Calculated properties

Within a mean-field microkinetic model on rev-vdW-DF2 (worse than guessing on published processes), thermal-mode ALD Ir on Ir(100) (precursor: IrF₆, co-reactant: H₂) (doses: 10 Pa for 2 s then 100 Pa for 10 s, with 5 s purges) (remark: this model missed its lab check; whether it grows is reversed if a metal atom can join or leave the film with one halogen; etching; that may be false, as this functional puts deposition too far uphill) is found to have a net Ir growth per cycle (400 °C) of -1.2 atoms/nm².